DFT results

When trigonal Ta2WSiC4 [P3m1, no. 156] ((0001) plane strained biaxially by +2.25%) is calculated with MS-PBEl, the electronic DOS in a window of about ±0.2 eV centered on the Fermi energy is 0.498 states/eV per atom.